Computed values

monoclinic TaVCdBr6 (Cm, #8) was studied in rev-vdW-DF2 (remark: doubtful: the cell and its end members may not have kept one structure), where its energy of mixing from V2CdBr6 and Ta2CdBr6 in the C2/m structure equals 48.89 meV/atom.